Computed values

| crystal | symmetry | method | result |
|---|---|---|---|
| LiLuPdGe | F-43m, no. 216 | MS1 | theoretical energy band gap 0.48 eV |
| K2InBiI6 | R3 | HSE12s | theoretical energy band gap 1.78 eV |
| WS3 | Pm-3m, no. 221 | PET-OMat-S (machine-learned potential) | volume 25.7 Å3/atom |
| VAlO3 | P63/mmc, no. 194 | r²SCAN+rVV10 | maximum local spin moment 1.854 μ_B |